First-principles data

Within rev-vdW-DF2 with HSE06 band edges, magnesium-site lead in tetragonal MgZnSe₂ (#115) (atomically ordered alloy, each species in equilibrium with its pure elemental phase) (remark: not checked against measurements) is found to have a defect formation energy at mid-gap of 2.77 eV and a ground-state defect charge for E_F − E_V = E_g/2 of 0.00 e.
Cl-doped amorphous Ga-Zn-O (one Cl_O, Ga:Zn = 5:1) (site-averaged value) was studied in HISS (remark: a learned potential made the glass; not checked against measurements), where its O-vacancy filling reaction energy vs. ½Cl₂ (q_empty = 0, q_filled = +1, E_F at CBM, favorable below zero) equals -0.17 eV.
Within r2SCAN ΔSCF, a metal with a share of the trapped electrons at an O vacancy holding one H (charge -1; with two electrons trapped on metals) in a-InGaZnO₄ cooled at a rate of 3 × 10¹² K/s (remark: not checked against measurements; a learned potential made the glass; some sites may ionize in a larger cell; some sites include a lasting rearrangement of the glass; most sites are probably less stable than at charge +1) is found to have a Ga 2p ΔBE spread (1σ over the 24 selected sites that are Ga) of 0.23 eV and an In 3d ΔBE spread (1σ over the 23 selected sites that are In) of 0.22 eV.
Within TASK, the Ga_Si substitutional defect near the Si₃N₄/GaN interface, polar-face model (5.6 Å deep in a-Si₃N₄ on Ga-face GaN (0001), interface 1, 4 N neighbours) (remark: one site in one model; shallow levels aren't counted; includes a wider rearrangement of the stack; its depth differs with its charge) is found to have a stable defect charge at E_F − E_V = 0, with E_V that of GaN of 1 e and an equilibrium charge state with E_F at the conduction band edge of GaN of -1 e.
Within rev-vdW-DF2//r2SCAN+rVV10, the etch step (*Si)(*SiH)2Si(OH) + H2O(g) + NH3(g) → (*SiH)2Si(OH)2 + *SiH + NH3(g) (H2O breaking the Si-Si back bond, with NH3 as the proton's relay) on Si(110) with a monolayer of H (one on each outermost Si atom) (cell area 1.25 nm²) (remark: r2SCAN+rVV10 missed its lab check on barriers; a higher saddle may lie on the way; the saddle covers only a later part of the step; the saddle covers only part of the step) is found to have a reverse barrier from the adsorbed products of 1.28 eV.
Na on Al's site in Al7BN8 (Cm) (an ordered alloy, on the 4b site with 4 N neighbours at a mean 1.90 Å) was studied in r2SCAN with HSE06 band edges + a polaron self-interaction correction (remark: a lower state may be missing), where its ZPL (e⁻ capture at q = -1) equals 2.78 eV, its relaxation energy E_rel (electron capture, initial charge -1) equals 0.71 eV, its mean phonon energy of the q → q − 1 electron-capture transition with q = -1 equals 83 meV, its lower bound on the Huang–Rhys factor S for electron capture in charge state -1 equals 8.5, its classical activation energy for non-radiative electron capture by a centre of charge -1 equals 1.51 eV and its emission FWHM at 300 K for electron capture in charge state -1 equals 0.60 eV.
a shorted FeCAP made of (111)-oriented Pca21 ZrO₂ and Ru(0001) electrodes (6 cation planes thick, hcp Ru strained to fit the film, abrupt single-domain model, polarization counted from cubic fluorite, with 1/2 O added for each outermost cation at its top interface, at the top electrode) was studied in TASK on r2SCAN+rVV10 geometries (remark: the same calculation in r2SCAN+rVV10 missed its lab check; includes any change in the interface's bonding), where its Δφ_Bn on switching P from pointing toward the electrode to pointing away from it equals -0.10 eV.
the bond scission step AlCl₃* → AlCl₂* + Cl* on the Al/Co-terminated (110) facet of CoAl decorated with Al adatoms at 14.3 nm⁻² (supercell area of 0.91 nm²) was studied in optB88-vdW//rev-vdW-DF2 (remark: the same calculation in rev-vdW-DF2 missed its lab check on clean surfaces' barriers), where its reaction barrier measured from the adsorbed reactant equals 0.15 eV and its transition-state energy referenced to the vapour-phase reactant equals -2.22 eV.
Within r2SCAN+rVV10, the reaction O-H* + SiI4 → O-SiI3* + HI (first ligand exchange) on SiO₂(101) (α-cristobalite, 4.9 single silanols/nm²) (cell area 1.63 nm²) is found to have a zero-point vibrational energy (ZPVE) correction to the barrier from the adsorbed state of 0.00 eV, a vibrational zero-point contribution to the saddle-point energy relative to the reactants at infinite separation of 0.01 eV, a zero-point correction to the adsorption energy of the unreacted molecule of 0.02 eV and a zero-point energy correction to the reaction energy (separated reactants to separated products) of -0.13 eV.
Within PBEsol ΔSCF on r2SCAN+rVV10 geometries, an N atom (bonded to 2 C and Si, and to Ru of the surface) of intact adsorbed SiH2(NEt2)2 on O-precovered Ru(0001) (0.25 ML, hcp sites, 2×2) (adsorbate coverage of 0.57 per nm²) (remark: not checked against measurements; partly dissociated, with a bond stretched by over 18%; at best metastable, as a reacted form is lower; a bond of the surface opens) is found to have a core-level N 1s binding-energy shift (relative to N bonded to 2 C and Si in gaseous SiH2(NEt2)2, after adding the adsorbate-free surface's work function) of 0.30 eV.
Within PW6B95-D3(BJ)//ωB97X-D3(BJ), the reactant complex of the gas-phase abstraction Rh(EtCp)(CO)2 + Br → Rh(cyclo[C(CHCH3)CHCHCHCH])(CO)2 + HBr (spin multiplicity 2) (remark: not checked against measurements) is found to have an enthalpy minus the summed enthalpies of the isolated reactants, all at 298 K of -114.7 kJ/mol.
Within transition-state theory on RPBE with PBEsol's prefactor, a single Mg adatom at an A step (with a square microfacet) of Ti(0001) (remark: the same calculation in r2SCAN+rVV10 missed its lab check on barriers) is found to have a per-path rate constant for hopping along the foot of the step at 25 °C of 1.4e+10 s⁻¹, a per-path rate constant for hopping along the foot of the step at 100 °C of 4e+10 s⁻¹ and a per-path rate constant for hopping along the foot of the step at 250 °C of 1.4e+11 s⁻¹.
A C atom (in C5H7O2; bonded to 3 H and C; one of 2 alike) of reacted acetylacetone (enol) (split into C5H7O2 (on Zn) and H (on O)) on hydroxylated wurtzite ZnO(10-10), with 3.0 terminal OH, 3.0 bridging OH and 3.0 H2O per nm² (coverage 0.75 per nm²) was studied in PBEsol ΔSCF on r2SCAN+rVV10 geometries (remark: other products may be lower), where its C 1s BE (vs. E_vac of the adsorbate-free surface, one-point calibration to experiment) equals 289.87 eV.
Within r2SCAN, a Si dangling bond (backed by three Si, a centre of the Pb family) near the interface of SiO₂/Si(001) interface (model 3) (0.9 Å into the Si from interface 1, total charge +1, reaction: Si-F → bare Si + F in a nearby bond) (remark: one path at one site in one model; more than one step, with one saddle converged; not checked against measurements) is found to have a reverse reaction barrier of 1.47 eV.
Within HSE06-D3(BJ)//r2SCAN+rVV10, the reaction Sc(OCH3)* + F* + CH3OH(g) → Sc(OCH3)2* + HF(g) at a top Sc atom (originally bonded to 6 F) on ScF₃(100) (6-fold coordinated site) (1.62 nm² supercell) (remark: not checked against measurements) is found to have an energy of reaction for ligand uptake of 0.47 eV.
Within r2SCAN+rVV10, Hf(NMe2)4 adsorbed on Pt(111), with a quarter layer of O in fcc hollows (2×2) (molecularly adsorbed at 0.94 per nm²) (remark: partly dissociated, with a bond stretched by over 18%; at best metastable, as a reacted form is lower in r2SCAN+rVV10; a bond of the surface opens) is found to have a q_ads (Bader, net) of 0.86 e and a work function change upon adsorption of -1.61 eV.